Calculated properties

compound; system; method; d(Ge–Sn) for the bond to the leaving group [Å]; imaginary frequency magnitude [cm⁻¹]
third transition state in the aqueous cleavage of the Ge-Sn bond of GeF3-SnH3 (a cluster model of GeSn) by water; "3 further explicit waters, in pure water, associative path; at this point: H transfer"; B3LYP-D4/C-PCM; 5.431; 574